Computed values

Within PBEsol, CaSr$_{5}$GeO$_{8}$ [Immm] is found to have a total (electronic + ionic) dielectric constant of 16.